crystal	space group	expt.	theory	remark	basal-plane ρe-ph at 300 K [μΩ cm]	c-axis electron-phonon resistivity at 300 K [μΩ cm]	λe-ph	electronic MFP λe (T = 300 K) [nm]
tetragonal MoGe₂	-	MoGe2 (phase not stated): resistivity = 153 μΩ cm	PBEsol	-	45.89	19.90	0.201	11.89
ScZr₃	P4/mmm, tetragonal	-	r2SCAN	doubtful	97.31	127.8	1.622	1.386